Simulation summary

r2SCAN predicts that an added Ir atom in HfN in Fm-3m (having taken the site of one N, which it pushed off) has a partial charge on iridium from Bader analysis of -1.64 e, an Ir site moment, m(Ir) of 0 Bohr magnetons, a trace of the relaxation volume tensor of 28.5 Å^3, a minimum Ir-N distance of 1.97 Å and a minimum Ir-Hf distance of 2.40 Å.
r2SCAN predicts that the As-Zr pair (As_Si–Zr_Si) in alpha-quartz SiO₂ in P3₂21 (net spin 0 μB at charge +1 and 1 μB at charge 0) (remark: one charge is never the lowest (negative U); other motions may carry the capture; one vibration describes it poorly; such barriers missed their lab check, and real ones can be far lower) has an E_b (Marcus), electron capture, q = +1 of 0.04 eV.
rev-vdW-DF2 gives the band of the wag of CH2 bonded to two C (one mode per cell) at the reacting site after the step O-H* + Si(nPr)Cl3 → O-Si(nPr)Cl2* + HCl on hydroxylated monoclinic HfO₂(-111) slab carrying 2.3 bridging and 2.3 terminal OH groups per square nanometer (1.3 nm² cell) (remark: such values missed their lab check in r2SCAN+rVV10; the product may have lower forms) a ν̃_harm of 1312 cm^-1.
HSE06//r2SCAN+rVV10 predicts that the removal of one surface atom as SiCl(g) on H-terminated 4H-SiC(0001) (one H per top Si) with 1.0 H per nm² replaced by Cl (0.98 nm² cell) (remark: not checked against measurements; an upper bound; on the hexagonally stacked one of this polytype's two terraces) has a ΔE_rem (minimum over sites found, any ligands supplied by the surface) of 9.38 eV.
HSE06 + one-dimensional multiphonon theory gives Pd on the In site in ZB InP (net spin 3 μB at charge 0 and 2 μB at charge -1) (remark: the spin is unsure; other routes probably dominate; such values missed their lab check badly, and real capture can be far faster) a hole trapping cross-section at 300 K, direct multiphonon mechanism, trap charge -1 before capture of 4.9e-19 cm², a hole trapping cross-section at 150 K, direct multiphonon mechanism, trap charge -1 before capture of 9.4e-21 cm², a hole trapping cross-section at 450 K, direct multiphonon mechanism, trap charge -1 before capture of 6.9e-18 cm², a C_p (300 K, direct multiphonon capture, defect charge q = -1 before capture) of 6.9e-12 cm³/s and an E_a(σ_p) near 300 K, q = -1 before capture of 0.17 eV.
PBEsol at r2SCAN's lattice predicts that the N-H pair (N_O–Hᵢ) in B1 MgO (charge +1, Cs but nearly C3v symmetry) has a d(H–N) at the defect of 1.035 Å and a H...O separation between the hydrogen of the defect and the closest acceptor it points towards of 2.16 Å.
rev-vdW-DF2 predicts that SiH₃CH₃* → CH₃* + SiH₃* on tetragonal WSi₂(112) (Si-terminated) with 4.0 N(CH₃)₂/nm² preadsorbed (1.24 nm² cell) (remark: not checked against measurements) has a surface reaction energy ΔE, each adsorbate in its own cell of -0.44 eV.
RPBE//r2SCAN+rVV10 predicts that the etch reaction 1/2 Sc2O3(s) + 3 CH3COOH(g) → Sc(CH3COO)3(g) + 1.5 H2O(g) of Sc₂O₃ (bulk) in Ia-3 (remark: only r2SCAN+rVV10 has a lab check's verdict) has an overall reaction energy, normalised to the number of atoms removed of 0.01 eV.
PBEsol gives Ru migration by the interstitial mechanism in zinc-blende AlAs in F-43m (path: the lowest for long-range travel, charge 0) (remark: not checked against measurements) a migration barrier E_m of 1.35 eV, a migration volume (positive if pressure raises the barrier) of 8.2 Å^3, a strain derivative of the migration barrier for biaxial strain in the (001) plane (tensile positive), minimum over orientations of -83 meV/%, a biaxial strain sensitivity of the activation energy for migration, (001) plane, tension positive, signed maximum over orientations of -9 meV/%, a lower limit over orientations of the slope of hopping barrier versus tensile strain, uniaxial loading along [110] of -42 meV/% and a max. dE_m/dε over orientations (uniaxial stress ∥ [110], tensile ε > 0) of 7 meV/%.
rev-vdW-DF2 predicts that an adsorbed Na monomer on clean W₂N(001) in the tetragonal β-Mo₂N-type phase (remark: the surface is metastable, as it has a lower form) has a shortest adatom–W bond length at the global-minimum site of 3.34 Å, a Δz from the clean surface's topmost atom, at the most stable binding site of 2.32 Å, a Bader charge at the lowest-energy site of 0.68 e and a magnitude of the adatom's Hirshfeld magnetic moment (spin only) at the lowest-energy site of 0.00 Bohr magnetons.
ωB97M-V/SMD//B3LYP-D4 predicts that the aqueous reaction Si(OH)3(SiH2CH3) + HF → SiH3(CH3) + SiF(OH)3 (undissociated molecules at 1 mol/L in pure water, no explicit solvent) (remark: checked against only a few measurements; the continuum hydrates HF too weakly) has a Δ_rG(25 °C) of -167.3 kJ/mol and an E_el(products) − E_el(reactants) of -157.2 kJ/mol.
rev-vdW-DF2 gives the band of the bend of SiH bonded to three Si (the lower in wavenumber of 2 such; one mode per cell) beside the reacting site before the step SiH3CH3(g) → SiH2CH3* + H* (at two bonded surface atoms (bare Si and bare Si)) on otherwise H-covered Si(110) (1.3 nm² cell) a ν̃_harm of 568 cm^-1.
r2SCAN ΔSCF on r2SCAN+rVV10 geometries predicts that a Cl atom (in Cl4Mo; bonded to Mo, and to Ir of the surface; Cl-Mo 2.81 Å, Cl-surface Ir 2.40 Å) of reacted MoCl5 (split into Cl4Mo (on Ir and O) and Cl (on Ir)) on Ir(111)-(2×2)-O (θ = 1/4, fcc sites) (coverage 0.98 per nm²) (remark: its lab check passed, but had no case like this; other products may be lower) has a binding energy of the Cl 2p3/2 photoemission line (zero at the Fermi level, calibrated using one measured line) of 197.49 eV.
rev-vdW-DF2//r2SCAN+rVV10 gives the reaction Zr(THF)2* + 4 F* → Zr vacancy + ZrF4(THF)2(g) at a top Zr atom (originally bonded to 6 F; already out on the surface, 6.4 Å from its lattice site) on fluorinated m-ZrO₂(-111), F areal density 18.0 × 10¹⁴ cm⁻² (in a rebuilt form of the surface, 1.33 nm² cell) (remark: not checked against measurements; the last uptake includes an O atom's return to its site; the surface has many rebuilt forms, and lower ones may exist; the surface is metastable, as it has a lower form) a desorption energy of the volatile etch product of 3.16 eV.
HSE06 ΔSCF on r2SCAN+rVV10 geometries gives a surface Zn atom (bonded to 4 O; 1.2 Å below the adsorbate-free surface's top heavy atom; one of 2 alike) beside the adsorbed product of the step O-H* + In(acac)3 → O-In(acac)2* + Hacac on hydroxylated (0001) surface of wurtzite ZnO with 5.6 bridging OH groups per nm² (coverage 0.92 per nm²) (remark: its lab check passed, but had no case like this; the slab has an unscreened polarization field; the slab's own field lowers the top's lines by roughly 0.2 eV against the substrate's; the product may have lower forms) a zinc 2p3/2 core-electron binding energy shift (ΔCEBE) from the same level in the substrate of 0.38 eV.
optB88-vdW//rev-vdW-DF2 predicts that Zr(CH3C(CH2)CH3)CpCl2 adsorbed on Al-terminated D023-ZrAl3(110) (remark: the same calculation in rev-vdW-DF2 missed its lab check; a bond is so stretched that an adsorbate may be little more than its pieces; some starts fell apart, so it may be short-lived) has an energy of formation from Zr(s), CH₄(g), HCl(g) and H₂(g) of 3.13 eV.